ωB97X-D3(BJ) gives the initial complex formed between B(CH₃)₃ and N₂H₄ in the gas phase before protolytic cleavage to B(CH₃)₂(NHNH₂) and CH₄ (in the singlet electronic state) an entropy relative to the separated reactants at 298 K and 1 bar of -180.0 J/(mol K) and a total Hirshfeld charge of the reactant 1 fragment of -0.39 e. ωB97X-D3(BJ) predicts that the reactant complex of the gas-phase protolysis Cu(P(CH3)3)(acac) + N2H4 → Cu(P(CH3)3)(NH2NH) + Hacac (singlet; Hacac: acetylacetone (enol), acac: acetylacetonate) has an entropy relative to the separated reactants at 298 K and 1 bar of -148.5 J/(mol K) and a total Hirshfeld charge of the reactant 1 fragment of -0.09 e. ωB97X-D3(BJ) gives the product complex of the gas-phase ligand exchange SiH(N(CH3)2)3 + Zn(C2H5)2 → Si(CH2CH3)(N(CH3)2)3 + ZnH(C2H5) (in the singlet electronic state) an entropy relative to the separated reactants at 298 K and 1 bar of -213.1 J/(mol K), an internuclear distance R(N–Zn) of the additional bond between the two reactant fragments of 2.36 angstrom, a Mayer bond order of the additional N–Zn bond between the two reactants of 0.15 and a total Hirshfeld charge of the reactant 1 fragment of 0.06 e. ωB97X-D3(BJ) predicts that the product complex of the gas-phase ligand exchange Ga(CH3)3 + Al(N(CH3)2)3 → Ga(N(CH3)2)(CH3)2 + Al(N(CH3)2)2(CH3) (singlet) has an entropy relative to the separated reactants at 298 K and 1 bar of -213.7 J/(mol K), an internuclear distance R(Ga–N) of the additional bond between the two reactant fragments of 2.03 angstrom, a Mayer bond order of the additional Ga–N bond between the two reactants of 0.58 and a total Hirshfeld charge of the reactant 1 fragment of -0.14 e. ωB97X-D3(BJ) predicts that the gas-phase IrCl₃ + SiH(CH₃)₃ ligand-exchange product complex before dissociation into IrHCl₂ and SiCl(CH₃)₃ (total spin 1) has an entropy relative to the separated reactants at 298 K and 1 bar of -160.0 J/(mol K), a total Hirshfeld charge of the reactant 1 fragment of -0.27 e and a total spin population on the atoms of the first reactant of 1.99. ωB97X-D3(BJ) predicts that the reactant complex of the gas-phase protolysis Pt(MeCp)(CH3)Cl2 + HCl → Pt(MeCp)Cl3 + CH4 (in the singlet electronic state) has an entropy relative to the separated reactants at 298 K and 1 bar of -134.4 J/(mol K) and a total Hirshfeld charge of the reactant 1 fragment of 0.08 e. ωB97X-D3(BJ) gives the product complex of the gas-phase abstraction Ni(tmeda)Cl2 + NH2 → Ni(CH3N(CH3)CH2CHN(CH3)CH3)Cl2 + NH3 (doublet; tmeda: tetramethylethylenediamine) (remark: spin-contaminated) an entropy relative to the separated reactants at 298 K and 1 bar of -127.9 J/(mol K), an internuclear distance R(Ni–N) of the additional bond between the two reactant fragments of 2.11 angstrom, a Mayer bond order of the additional Ni–N bond between the two reactants of 0.40, a total Hirshfeld charge of the reactant 1 fragment of -0.07 e and a total spin population on the atoms of the first reactant of 0.95. ωB97X-D3(BJ) (ωB97X-V for some structures) gives the entrance-channel complex of the gas-phase ReCl₅ + SiH₄ → Re(SiH₃)Cl₄ + HCl silylation (total spin 1) an entropy relative to the separated reactants at 298 K and 1 bar of -122.5 J/(mol K). ωB97X-D3(BJ) gives the product complex of the gas-phase ligand exchange Pt(acac)2 + SiH2Cl2 → PtH(acac) + SiHCl2OC(CH3)(CHC(CH3)(O)) (singlet; acac: acetylacetonate) an entropy relative to the separated reactants at 298 K and 1 bar of -162.0 J/(mol K), an internuclear distance R(Pt–Si) of the additional bond between the two reactant fragments of 2.33 angstrom, a Mayer bond order of the additional Pt–Si bond between the two reactants of 0.82, an internuclear distance R(Pt–H) of the additional bond between the two reactant fragments of 1.65 angstrom, a Mayer bond order of the additional Pt–H bond between the two reactants of 0.54 and a total Hirshfeld charge of the reactant 1 fragment of 0.15 e. ωB97X-D3(BJ) predicts that the reactant complex of the gas-phase protolysis SiHCl2OH + H2O → SiHCl(OH)2 + HCl (singlet) has an entropy relative to the separated reactants at 298 K and 1 bar of -125.3 J/(mol K) and a total Hirshfeld charge of the reactant 1 fragment of -0.10 e. ωB97X-D3(BJ) predicts that the association complex formed by InF₃ and SiH(CH₃)₃ in the gas phase before they exchange ligands to yield InHF₂ and SiF(CH₃)₃ (in the singlet electronic state) has an entropy relative to the separated reactants at 298 K and 1 bar of -136.7 J/(mol K), an internuclear distance R(In–Si) of the additional bond between the two reactant fragments of 3.12 angstrom, a Mayer bond order of the additional In–Si bond between the two reactants of 0.14 and a total Hirshfeld charge of the reactant 1 fragment of -0.26 e. ωB97X-D3(BJ) gives the reactant complex of the gas-phase abstraction Co(tmeda)Cl2 + OH → Co(CH3N(CH2)CH2CH2N(CH3)CH3)Cl2 + H2O (triplet; tmeda: tetramethylethylenediamine) (remark: spin-contaminated) an entropy relative to the separated reactants at 298 K and 1 bar of -177.5 J/(mol K), an internuclear distance R(Co–O) of the additional bond between the two reactant fragments of 1.77 angstrom, a Mayer bond order of the additional Co–O bond between the two reactants of 1.09, a total Hirshfeld charge of the reactant 1 fragment of 0.20 e and a total spin population on the atoms of the first reactant of 1.89. ωB97X-D3(BJ) gives the pre-reaction complex of the gas-phase oxygen-atom transfer IrCl(CO)₂ + N₂O → IrOCl(CO)₂ + N₂ (in the singlet electronic state) an entropy relative to the separated reactants at 298 K and 1 bar of -147.1 J/(mol K) and a total Hirshfeld charge of the reactant 1 fragment of -0.18 e. ωB97X-D3(BJ) gives the reactant complex of the gas-phase abstraction TaH3Cp2 + Cl → TaH2Cp2 + HCl (S = 1/2) an entropy relative to the separated reactants at 298 K and 1 bar of -103.8 J/(mol K), an internuclear distance R(C–Cl) of the additional bond between the two reactant fragments of 2.54 angstrom, a Mayer bond order of the additional C–Cl bond between the two reactants of 0.25, a total Hirshfeld charge of the reactant 1 fragment of 0.15 e and a total spin population on the atoms of the first reactant of 0.27. ωB97X-D3(BJ) gives the association complex formed by Ru(CH₃)₂Cl₂ and Al(CH₃)₃ in the gas phase before they exchange ligands to yield Ru(CH₃)₃Cl and Al(CH₃)₂Cl (total spin 1) an entropy relative to the separated reactants at 298 K and 1 bar of -193.0 J/(mol K), an internuclear distance R(Ru–Al) of the additional bond between the two reactant fragments of 2.64 angstrom, a Mayer bond order of the additional Ru–Al bond between the two reactants of 0.20, an internuclear distance R(Ru–C) of the additional bond between the two reactant fragments of 2.70 angstrom, a Mayer bond order of the additional Ru–C bond between the two reactants of 0.18 and a total Hirshfeld charge of the reactant 1 fragment of 0.09 e. ωB97X-D3(BJ) gives an intermediate in the gas-phase formation of NbClI₄ and TiCl₃I from NbI₅ and TiCl₄ via ligand exchange (total spin 0, having both the existing and the new bonds) an entropy relative to the separated reactants at 298 K and 1 bar of -181.4 J/(mol K), an internuclear distance R(I–Ti) of the additional bond between the two reactant fragments of 2.83 angstrom, a Mayer bond order of the additional I–Ti bond between the two reactants of 0.58 and a total Hirshfeld charge of the reactant 1 fragment of 0.28 e. ωB97X-D3(BJ) predicts that the reactant-complex minimum on the gas-phase potential energy surface for the protolysis RuCl₄ + (CH₃)₂NNH₂ → Ru(CH₃N(CH₃)NH)Cl₃ + HCl (in the singlet electronic state) (remark: a ground state's spin is unsure) has an entropy relative to the separated reactants at 298 K and 1 bar of -187.5 J/(mol K). ωB97X-D3(BJ) predicts that the product complex of the gas-phase reaction Mo(N(CH3)2)4 + C6H5OH → Mo(OC6H5)(N(CH3)2)3 + HN(CH3)2 (singlet; second reactant: a molecular model of a phenolic hydroxyl; surface modeled: an oxidised carbon mask, or a resist) has an entropy relative to the separated reactants at 298 K and 1 bar of -189.1 J/(mol K) and a total Hirshfeld charge of the reactant 1 fragment of 0.21 e. ωB97X-D3(BJ) gives an intermediate in the gas-phase formation of ZrHF₃ and SiHCl₂F from ZrF₄ and SiH₂Cl₂ via ligand exchange (total spin 0, having both the existing and the new bonds) an entropy relative to the separated reactants at 298 K and 1 bar of -153.4 J/(mol K), an internuclear distance R(Zr–Si) of the additional bond between the two reactant fragments of 2.91 angstrom, a Mayer bond order of the additional Zr–Si bond between the two reactants of 0.20, an internuclear distance R(Zr–Cl) of the additional bond between the two reactant fragments of 2.75 angstrom, a Mayer bond order of the additional Zr–Cl bond between the two reactants of 0.33 and a total Hirshfeld charge of the reactant 1 fragment of -0.07 e. ωB97X-D3(BJ) predicts that the product complex formed when Sn(N(CH₃)₂)4 is protonolyzed by HCOOH in the gas phase to Sn(N(CH₃)₂)3(HCOO) and HN(CH₃)₂ (in the singlet electronic state) has an entropy relative to the separated reactants at 298 K and 1 bar of -181.7 J/(mol K) and a total Hirshfeld charge of the reactant 1 fragment of 0.13 e. ωB97X-D3(BJ) predicts that the reactant complex of the gas-phase abstraction Ru(acac)2(CO)2 + OH → Ru(CH3C(O)CHC(CH2)O)(acac)(CO)2 + H2O (doublet; acac: acetylacetonate) has an entropy relative to the separated reactants at 298 K and 1 bar of -131.1 J/(mol K), an internuclear distance R(C–O) of the additional bond between the two reactant fragments of 2.34 angstrom, a Mayer bond order of the additional C–O bond between the two reactants of 0.22, a total Hirshfeld charge of the reactant 1 fragment of 0.16 e and a total spin population on the atoms of the first reactant of 0.22. ωB97X-D3(BJ) gives the initial complex formed between AlF₃ and CH₃SH in the gas phase before protolytic cleavage to Al(CH₃S)F₂ and HF (in the singlet electronic state) an entropy relative to the separated reactants at 298 K and 1 bar of -142.1 J/(mol K) and a total Hirshfeld charge of the reactant 1 fragment of -0.38 e. ωB97X-D3(BJ) predicts that the gas-phase WH₃Cl₂ + AlH₃ ligand-exchange product complex before dissociation into WH₄Cl and AlH₂Cl (S = 1/2) has an entropy relative to the separated reactants at 298 K and 1 bar of -143.9 J/(mol K), an internuclear distance R(W–Al) of the additional bond between the two reactant fragments of 2.65 angstrom, a Mayer bond order of the additional W–Al bond between the two reactants of 0.54, an internuclear distance R(W–H) of the additional bond between the two reactant fragments of 1.81 angstrom, a Mayer bond order of the additional W–H bond between the two reactants of 0.51 and an internuclear distance R(H–Al) of the additional bond between the two reactant fragments of 2.07 angstrom. ωB97X-D3(BJ) predicts that the product-complex minimum on the gas-phase potential energy surface for the protolysis MoH(O)₂Br + H₂ → MoH₂(O)₂ + HBr (in the singlet electronic state) has an entropy relative to the separated reactants at 298 K and 1 bar of -109.3 J/(mol K) and a total Hirshfeld charge of the reactant 1 fragment of -0.01 e. ωB97X-D3(BJ) predicts that an intermediate in the gas-phase oxidative addition of SiH₂Cl₂ to RuH₂(PF₃)₃ to give RuH₃(SiHCl₂)(PF₃)₃ (total spin 0, having both the existing and the new bonds) has an entropy relative to the separated reactants at 298 K and 1 bar of -184.1 J/(mol K), a H···Si separation in the shorter of the additional bonds joining the reactants of 2.02 angstrom, a H-Si Mayer bond index for the shorter of the additional bonds between the reactant fragments of 0.23, a r(H-Si) for the longer additional inter-reactant bond of 2.05 angstrom, a Mayer bond order of the longer additional H-Si bond between the two reactants of 0.21 and a total Hirshfeld charge of the reactant 1 fragment of 0.18 e. ωB97X-D3(BJ) predicts that the Ga(C₂H₅)₃···O pre-reaction complex for gas-phase abstraction leading to Ga(CH₃CH)(C₂H₅)₂ + OH (total spin 1) has an entropy relative to the separated reactants at 298 K and 1 bar of -98.9 J/(mol K), an internuclear distance R(Ga–O) of the additional bond between the two reactant fragments of 1.83 angstrom, a Mayer bond order of the additional Ga–O bond between the two reactants of 1.01, a total Hirshfeld charge of the reactant 1 fragment of 0.32 e and a total spin population on the atoms of the first reactant of 1.04. ωB97X-D3(BJ) gives an intermediate of the gas-phase ligand exchange Cu(iPr-amd) + Al(N(CH3)2)3 → Cu(N(CH3)2) + Al(N(CH3)2)2(iPr-amd) (singlet, with both the old and the new bonds; iPr-amd: N,N'-diisopropylacetamidinate) an entropy relative to the separated reactants at 298 K and 1 bar of -225.7 J/(mol K), an internuclear distance R(Cu–N) of the additional bond between the two reactant fragments of 2.13 angstrom, a Mayer bond order of the additional Cu–N bond between the two reactants of 0.37 and a total Hirshfeld charge of the reactant 1 fragment of 0.23 e. ωB97X-D3(BJ) gives the product complex of the gas-phase ligand exchange Co(tmeda)Cl2 + AlI3 → Co(tmeda)ClI + AlClI2 (quartet; tmeda: tetramethylethylenediamine) an entropy relative to the separated reactants at 298 K and 1 bar of -193.1 J/(mol K), an internuclear distance R(Cl–Al) of the additional bond between the two reactant fragments of 2.19 angstrom, a Mayer bond order of the additional Cl–Al bond between the two reactants of 0.85, a total Hirshfeld charge of the reactant 1 fragment of 0.41 e and a total spin population on the atoms of the first reactant of 2.87. ωB97X-D3(BJ) predicts that the reactant-complex minimum on the gas-phase potential energy surface for the protolysis Al(CH₃)₂Cl + HN(CH₃)₂ → Al(N(CH₃)₂)(CH₃)Cl + CH₄ (in the singlet electronic state) has an entropy relative to the separated reactants at 298 K and 1 bar of -176.8 J/(mol K) and a total Hirshfeld charge of the reactant 1 fragment of -0.34 e. ωB97X-D3(BJ) predicts that the initial complex formed between MoCl₅ and CH₃CH₂OH in the gas phase before protolytic cleavage to Mo(CH₃CH₂O)Cl₄ and HCl (S = 1/2) has an entropy relative to the separated reactants at 298 K and 1 bar of -165.8 J/(mol K), a total Hirshfeld charge of the reactant 1 fragment of -0.19 e and a total spin population on the atoms of the first reactant of 1.00. ωB97X-D3(BJ) gives the gas-phase pre-insertion complex of Pt(CH₃)₂(CO)₂ and SiF₂ leading to Pt(SiF₂CH₃)(CH₃)(CO)₂ (in the singlet electronic state) an entropy relative to the separated reactants at 298 K and 1 bar of -152.5 J/(mol K) and a total Hirshfeld charge of the reactant 1 fragment of 0.23 e. ωB97X-D3(BJ) predicts that the product-complex minimum on the gas-phase potential energy surface for the protolysis Rh(NH₂)₂F₄ + NH₃ → Rh(NH₂)₃F₃ + HF (spin-3/2 state) has an entropy relative to the separated reactants at 298 K and 1 bar of -125.3 J/(mol K), an internuclear distance R(F–H) of the additional bond between the two reactant fragments of 1.41 angstrom, a Mayer bond order of the additional F–H bond between the two reactants of 0.21, a total Hirshfeld charge of the reactant 1 fragment of -0.32 e and a total spin population on the atoms of the first reactant of 2.20.